According to PBE+D3(BJ), In8Se7S [Cm] has a formation energy of -0.49 eV atom⁻¹. At the PET-OMat-S (machine-learned potential) level, ZrNb5 [P2/m] shows a formation energy of 0.04 eV atom⁻¹. According to PBEsol, Sb2GaAs3 [I-4m2] has a formation energy of 0.16 eV atom⁻¹. According to PBEsol+D3(BJ), MgHgCl4 [P-4m2] (remark: doubtful: it includes the strain energy of another functional's geometry) has a formation energy of -1.28 eV atom⁻¹.